Computed values

Compound	Symmetry	Case	expt.	Method	Remark	Magnetic moment [μB per atom]
Zr4Fe4Si5P2	I4/mmm	-	-	DFT-PBE	-	0.00
Fe2Co3Ag3	P4mm, #99	-	-	DFT-r2SCAN	-	1.44
MnVP2	P-3m1, #164	-	-	vdW-DF-cx	-	0.38
L12 Ni3Fe	Pm-3m	-	saturation moment per atom = 1.2 μB (Cu3Au type, 0 K, ordered state)	DFT (LDA)	-	1.17
CrRu4NbN6	P-3m1, #164	-	-	LAK	-	0.10
SrPbNi4O6	Cmmm, #65	-	-	DFT-PBE	-	0.15
TaMnB2	Amm2, #38	-0.75% biaxial strain parallel to (010)	-	DFT-PBEsol	-	0.41
MnB2	P6/mmm, #191	+2.25% biaxial strain parallel to (0001)	unstrained MnB2 (P6/mmm): saturation moment per atom = 0.19 μB (per Mn atom, corrected for Mn3B4 impurity)	DFT (LDA)	-	0.00
Sr2TiMnO6	P4/mmm, #123	ε_[110] = +2.4%, uniaxial	-	DFT-PBE	not the ground state	0.30
Sr2Mn2ZnAs3	I4mm, #107	-	-	DFT-PBEsol	not the ground state	0.69
γ′-Fe4N	Pm-3m	-	saturation moment per atom = 1.8 μB (γ', 0 K)	DFT-PBE	-	2.00
Mn3Fe3Sn2	P-6m2, #187	+3% biaxial strain parallel to (0001)	-	AM05	doubtful: the cell may not be fully relaxed	1.89
Fe3Ga	Fm-3m, #225	using the Fe3Si cell parameters	-	DFT (LDA)	-	1.39
VFeP2S6	C2, #5	under 3 GPa pressure	-	DFT-HSE06	-	0.10
CoPt	Pmma, #51	-	CoPt (CuAu type, P4/mmm): saturation moment per atom = 1 μB (0 K, ordered state)	rSCAN	-	1.25
NbVO4	I41md	-4.5% uniaxial strain along [001], other dimensions held	-	DFT-PBEsol	-	0.28